DFT results

As measured, CoS2 (Pa-3) has a = 5.535 Å and a density of 4.811 g/cm³ (pyrite type, X-ray density). cobalt sulfide (CoS2) in Pa-3, #205 was studied in DFT (PBEsol), where its length of lattice vector a equals 5.397 Å, its density ρ equals 5.199 g cm⁻³, its mean NN distance equals 2.206 Å and its shortest interatomic contact equals 2.183 Å. A neutral Si-on-Sn antisite (site 2 of 3) in SiSn in Imm2 (30-atom cell, Si-rich) was studied in PET-OMAD-S (machine-learned potential), where its E_form equals 0.19 eV. Within DFT (r2SCAN), ScInSi2O7 in C2, #5 (remark: doubtful: it includes the strain energy of another functional's geometry) is found to have a formation energy per atom of -3.00 eV/atom. Within DFT (LDA), the (010) surface of TaNbAs2 in Imm2 (3.4 Å film) is found to have a CBM depth below vacuum of 5.12 eV. Within RPBE, a (100) thin film of manganese aluminum germanide (MnAlGe) (thickness of about 8 Å, with substitution of the outermost Mn by Hf) is found to have a computed band gap of 0.00 eV. AlGaI6O18 in P3 was studied in DFT (r2SCAN) (remark: doubtful), where its directionally averaged hole effective mass (harmonic mean) equals 4.571 m_0. A (001) slab of ZrSi2-type HfGe2 (t_film = 7.4 Å) was studied in DFT (r2SCAN), where its average DOS within approximately ±0.2 eV of the Fermi level equals 0.324 states/eV per atom. lithium copper molybdenum oxide (Li2CuMo2O8) in P-1, #2 was studied in PET-OMat-S (machine-learned potential), where its elastic Debye temperature θ_D equals 447.2 K.